Simulation summary

Li4SrS2Br2 (#123), Hg(Li) center, 1 of 16 replaced by DFT-PBE => lattice parameter a 4.470 angstrom, cell parameter along the c axis 10.97 angstrom, doped-site bond distance d_avg, averaged over the 2 nearest neighbours 2.706 angstrom, ΔV/V (per-atom volumes) 1.997 %
CdZnO2 (#156) by DFT-PBE => lattice parameter a 3.443 angstrom, cell parameter along the c axis 5.701 angstrom
GeSc2Te4 (#119) by DFT-PBE => lattice parameter a 5.920 angstrom, cell parameter along the c axis 11.76 angstrom
InAl3AsSb3 (#160) by DFT-r2SCAN => lattice parameter a 4.349 angstrom, cell parameter along the c axis 42.71 angstrom
Ga4AsP3 (P-43m), Ge substituting for As, 1 in 4 by DFT-PBEsol => lattice parameter a 5.491 angstrom, doped-site bond distance d_avg, averaged over the 4 nearest neighbours 2.390 angstrom, ΔV/V (per-atom volumes) -0.110 %
fcc Fe (#225) by DFT-PBE => lattice parameter a 3.481 angstrom, volumetric mass density 8.793 g/cm^3, mean nearest-neighbour (NN) spacing 2.462 angstrom, mean nearest-neighbour (NN) distance of iron for a coordination number of 12 2.462 angstrom; vs expt.: a = 3.647 Å (γ, fcc, phase stable above 912 C), density 7.65 g/cm³ (γ, fcc, high-temperature phase)
Al3Ga5As8 (#1) by DFT-PBE => lattice parameter a 4.074 angstrom, b-axis lattice constant 7.049 angstrom, cell parameter along the c axis 14.09 angstrom
monoclinic RbTaO3, N(O) center (site 2 of 4), 8.33% N doping by DFT-PBEsol => lattice parameter a 9.655 angstrom, b-axis lattice constant 8.535 angstrom, cell parameter along the c axis 8.141 angstrom, doped-site bond distance d_avg, averaged over the 2 nearest neighbours 2.019 angstrom, ΔV/V (per-atom volumes) 0.966 %
BaHg (Pm-3m) by DFT-PBEsol => lattice parameter a 4.084 angstrom; vs expt.: a = 4.131 Å (B2)
Hg2SeTe (#160), Al(Hg) center (next to 1 Se and 3 Te), 1 of 14 replaced by DFT-PBEsol => lattice parameter a 4.467 angstrom, cell parameter along the c axis 21.89 angstrom, doped-site bond distance d_avg, averaged over the 4 nearest neighbours 2.587 angstrom, ΔV/V (per-atom volumes) -0.765 %
HfTiSi2 (P21/m) by DFT-PBE => lattice parameter a 5.141 angstrom, b-axis lattice constant 3.713 angstrom, cell parameter along the c axis 6.750 angstrom, volumetric mass density 7.282 g/cm^3, mean nearest-neighbour (NN) spacing 2.537 angstrom, lattice angle β of the conventional cell 90.96 degrees
Li2TaNbO6 (R3), Hf substituting for Ta, 1 in 4 by DFT-PBE => lattice parameter a 5.201 angstrom, cell parameter along the c axis 14.03 angstrom, doped-site bond distance d_avg, averaged over the 6 nearest neighbours 2.080 angstrom, ΔV/V (per-atom volumes) 0.995 %
monoclinic Cu2GeS3 (#9) by DFT-r2SCAN => lattice parameter a 6.421 angstrom, b-axis lattice constant 11.21 angstrom, cell parameter along the c axis 6.441 angstrom, volumetric mass density 4.484 g/cm^3, mean nearest-neighbour (NN) spacing 2.246 angstrom, lattice angle β of the conventional cell 109.0 degrees; vs expt.: a = 5.3 Å (on the paper's own axes), density 4.413 g/cm³ (monoclinic, calculated from X-ray cell)
InGa3Al2N6 (P3m1), C substituting for N (site 5 of 6), 1 in 18 by DFT-PBE => lattice parameter a 3.237 angstrom, cell parameter along the c axis 16.01 angstrom, doped-site bond distance d_avg, averaged over the 4 nearest neighbours 2.074 angstrom, ΔV/V (per-atom volumes) 0.385 %
Al2B3N5 (Cm), C substituting for N (site 3 of 5), 6.67% C by DFT-r2SCAN => lattice parameter a 5.676 angstrom, b-axis lattice constant 2.679 angstrom, cell parameter along the c axis 11.60 angstrom, doped-site bond distance d_avg, averaged over the 3 nearest neighbours 1.548 angstrom, ΔV/V (per-atom volumes) 0.684 %
zinc-blende GaBi, S(Bi) center, 1 of 16 replaced by DFT-r2SCAN => lattice parameter a 6.322 angstrom, doped-site bond distance d_avg, averaged over the 4 nearest neighbours 2.540 angstrom, ΔV/V (per-atom volumes) -1.482 %
In2AsSb (#156), Te(Sb) center (site 1 of 3), 1 of 9 replaced by DFT-r2SCAN => lattice parameter a 4.501 angstrom, cell parameter along the c axis 21.95 angstrom, doped-site bond distance d_avg, averaged over the 4 nearest neighbours 2.927 angstrom, ΔV/V (per-atom volumes) 0.836 %
Pt3Se4Te2 (#156), In(Pt) center (site 3 of 3), 1 of 12 replaced by rev-vdW-DF2 => lattice parameter a 3.910 angstrom, cell parameter along the c axis 15.15 angstrom, doped-site bond distance d_avg, averaged over the 6 nearest neighbours 2.756 angstrom, ΔV/V (per-atom volumes) 1.626 %
Zn4TeSe3 (P-43m), S substituting for Te, 1 in 4 by DFT-r2SCAN => lattice parameter a 5.732 angstrom, doped-site bond distance d_avg, averaged over the 4 nearest neighbours 2.353 angstrom, ΔV/V (per-atom volumes) -2.461 %
ZrSnS3Te (#156), Bi(Sn) center (next to 6 S), 1 of 6 replaced by PBE+D3(BJ) => lattice parameter a 3.743 angstrom, cell parameter along the c axis 23.98 angstrom, doped-site bond distance d_avg, averaged over the 6 nearest neighbours 2.778 angstrom, ΔV/V (per-atom volumes) 0.633 %
Mg2AgCuAs2 (#115), P(As) center, 1 of 8 replaced by DFT-PBE => lattice parameter a 4.044 angstrom, cell parameter along the c axis 6.620 angstrom, doped-site bond distance d_avg, averaged over the 9 nearest neighbours 2.724 angstrom, ΔV/V (per-atom volumes) -1.004 %
Ga3As2Sb (#156) by DFT-r2SCAN => lattice parameter a 4.125 angstrom, cell parameter along the c axis 10.10 angstrom
NbW (Pm) by DFT-PBE => lattice parameter a 3.225 angstrom, b-axis lattice constant 4.579 angstrom, cell parameter along the c axis 7.074 angstrom, volumetric mass density 13.55 g/cm^3, mean nearest-neighbour (NN) spacing 2.766 angstrom, mean nearest-neighbour (NN) distance of niobium for a coordination number of 8 2.814 angstrom
chalcostibite CuSbS2, Mn(Cu) center, 1 of 8 replaced by DFT-r2SCAN => lattice parameter a 6.060 angstrom, b-axis lattice constant 3.901 angstrom, cell parameter along the c axis 14.57 angstrom, doped-site bond distance d_avg, averaged over the 4 nearest neighbours 2.401 angstrom, ΔV/V (per-atom volumes) 2.473 %
TaWS3Se (#156), P(Se) center (next to 3 W), 1 of 6 replaced by r²SCAN+D3(BJ) => lattice parameter a 3.279 angstrom, cell parameter along the c axis 24.78 angstrom, doped-site bond distance d_avg, averaged over the 3 nearest neighbours 2.411 angstrom, ΔV/V (per-atom volumes) -0.293 %
Co2NiSi6 (#71), Cu(Co) center, 25% Cu doping by DFT-PBE => lattice parameter a 3.831 angstrom, b-axis lattice constant 5.408 angstrom, cell parameter along the c axis 11.47 angstrom, doped-site bond distance d_avg, averaged over the 8 nearest neighbours 2.398 angstrom, ΔV/V (per-atom volumes) 2.208 %
GaAlAs2 (#156) by DFT-PBEsol => lattice parameter a 4.011 angstrom, cell parameter along the c axis 19.80 angstrom
delta-GaSe, Ge(Ga) center (site 4 of 4), 1 of 24 replaced by PBE+D3(BJ) => lattice parameter a 3.788 angstrom, cell parameter along the c axis 31.80 angstrom, doped-site bond distance d_avg, averaged over the 4 nearest neighbours 2.551 angstrom, ΔV/V (per-atom volumes) 0.256 %
InGaBi2 (#166) by DFT-PBE => lattice parameter a 4.270 angstrom, cell parameter along the c axis 22.22 angstrom
K2PtCl4 (#123), Sb(Pt) center, 1 of 4 replaced by DFT-r2SCAN => lattice parameter a 7.163 angstrom, cell parameter along the c axis 4.059 angstrom, doped-site bond distance d_avg, averaged over the 4 nearest neighbours 2.653 angstrom, ΔV/V (per-atom volumes) 2.032 %
α-cristobalite SiO2 (#92) by DFT (LDA) => lattice parameter a 4.951 angstrom; vs expt.: a = 4.97, c = 6.92 Å (α cristobalite)
FeCo2Sn3 (#51) by DFT-PBE => lattice parameter a 5.234 angstrom, b-axis lattice constant 4.302 angstrom, cell parameter along the c axis 9.263 angstrom